Calculated properties

| Crystal | Symmetry | Case | Method | Result |
|---|---|---|---|---|
| Mg<sub>3</sub>Nb<sub>15</sub>Sn<sub>2</sub>(111) surface | P-4m2 | - | r2SCAN | surface energy per unit area 2.0 J m⁻² |
| CaIrGe<sub>2</sub> | Cmcm | - | r2SCAN | magnetic moment 0.0 Bohr magnetons per atom |
| Mn<sub>3</sub>Pd(211) surface | Pmmn | - | r2SCAN | surface energy per unit area 1.6 J m⁻² |
| Cr<sub>2</sub>GaC | P6<sub>3</sub>/mmc | - | r2SCAN | heat of formation -0.1 eV per atom |
| Ge<sub>3</sub>MoN<sub>3</sub> | P-1 | - | r2SCAN | density 6.03 g/cm3; E<sub>compound</sub> − E<sub>competing</sub> phases 60 meV per atom; atomization energy per atom 4.72 eV per atom; DOS at the Fermi level 0.06 per eV per atom |
| Ni<sub>3</sub>ZrO<sub>5</sub> | Pc | - | r2SCAN+U | heat of formation -2.1 eV per atom |
| Sr<sub>2</sub>Bi<sub>3</sub>RuO<sub>12</sub> | C2 | - | r2SCAN | modulus of rigidity 39 GPa; modulus of elasticity 101 GPa |
| Y4Si3 | I-43d | no spin | r2SCAN | density 4.29 g/cm3; atomization energy per atom 5.18 eV per atom; DOS at the Fermi level 0.064 per eV per atom |